Simulation summary

tetragonal rutile SnO2, oxygen–tin divacancy, charge -1, spin 1/2, about C1 symmetry, nucleus: Sn with 6 O at 2.02 to 2.08 Å, 3.93 Å from the atom with the most spin
functional: HSE06
remark: the isotropic part lacks core polarization
principal ¹¹⁹Sn hyperfine value (smallest in size): 18.8 MHz
principal ¹¹⁹Sn hyperfine value (middle in size): 19.8 MHz
principal ¹¹⁹Sn hyperfine value (largest in size): 20.1 MHz

wurtzite GaN, substitutional tin impurity at the gallium site next to a vacant gallium site, charge -1, spin 1/2, about C1 symmetry, nucleus: Sn with 4 N at 1.96 to 2.11 Å, part of the defect, 4.63 Å from the atom with the most spin
functional: HSE06
remark: the isotropic part lacks core polarization
principal ¹¹⁹Sn hyperfine value (smallest in size): 7.20 MHz
principal ¹¹⁹Sn hyperfine value (middle in size): 8.01 MHz
principal ¹¹⁹Sn hyperfine value (largest in size): 8.64 MHz

α-quartz SiO2 (space group P3221), Sn on Si's site next to interstitial F, charge 0, spin 1/2, about C1 symmetry, nucleus: Sn with 4 O at 1.90 to 2.07 Å and 1 F at 2.02 Å, part of the defect, 2.07 Å from the atom with the most spin
functional: HSE06
remark: HSE06, which gave the structure, may spread the hole too far; the isotropic part lacks core polarization
principal ¹¹⁹Sn hyperfine value (smallest in size): 180 MHz
principal ¹¹⁹Sn hyperfine value (middle in size): 183 MHz
principal ¹¹⁹Sn hyperfine value (largest in size): 213 MHz

monoclinic HfO2, substitutional tin impurity at the hafnium site next to hydrogen at an interstitial site, charge 0, spin 1/2, about C1 symmetry, nucleus: Sn with 6 O at 2.05 to 2.34 Å, part of the defect and with the most spin
functional: HSE06
remark: this charge is never the stable one; the isotropic part lacks core polarization
principal ¹¹⁹Sn hyperfine value (smallest in size): -25950 MHz
principal ¹¹⁹Sn hyperfine value (middle in size): -25961 MHz
principal ¹¹⁹Sn hyperfine value (largest in size): -26168 MHz